Ti5Si3 (space group P6_3/mcm), interstitial Ar diffusion
functional: DFT (r2SCAN)
remark: not checked against measurements
E_m along [001] (no ZPE): 2.21 eV
zero-point-corrected activation energy for migration in the [001] direction: 2.22 eV

IrO2 (space group P42/mnm), Cl migration by the interstitial mechanism, at rest Cl takes a site of O and pushes that atom out
functional: PBEsol on rescaled r²SCAN geometries
remark: not checked against measurements; an unconverged hop may be higher; a lower path may have been missed; reaching this path from the most stable site may cost more
E_m along [001] (no ZPE): 0.13 eV
E_m along [001] (incl. r2SCAN ZPE): 0.11 eV